Simulation summary

Formula; Symmetry; Case; Theory; Remark; Local magnetic moment on the N atom in charge state +4, within its PAW sphere [Bohr magnetons]
alpha-Al2O3; R-3c, rhombohedral; N-on-O substitution (NO); r²SCAN; "the spin is unsure; this charge state isn't settled"; 0.52